Computed values

MnPd2Ga (I4/mmm), (100) surface, 7.9 Å film / r2SCAN / DOS within ~0.2 eV of EF 0.469 states/eV per atom / largest local magnetic moment (spin contribution) 4.500 μB